Calculated properties

Within r2SCAN ΔSCF on r2SCAN+rVV10 geometries, a C atom (in C2H6ClSi; bonded to 3 H and Si; one of 2 alike) of the adsorbed product of the step O-H* + SiMe3Cl → O-SiMe2Cl* + CH4 on amorphous SiO2 with 4.1 OH groups/nm² (at a coverage of 0.69/nm²) (remark: its lab check passed, but had no case like this; one small patch, and a learned potential made the glass; the surface is metastable, as it has a lower form; the product may have lower forms) is found to have a C 1s core-electron binding energy (CEBE) from the adsorbate-free substrate's vacuum level on a scale anchored to one measured line of 290.16 eV.
A C atom (bonded to F and 2 C, and to Ru of the surface; C-F 1.38 Å, C-C 1.47 to 1.50 Å, C-surface Ru 2.15 Å) of intact adsorbed hexafluorobutadiene on bare Ru(0001) (coverage 0.99 per nm²) was studied in r2SCAN ΔSCF on r2SCAN+rVV10 geometries (remark: its lab check passed, but had no case like this), where its BE(C 1s) relative to the Fermi edge with single-line experimental calibration equals 285.49 eV.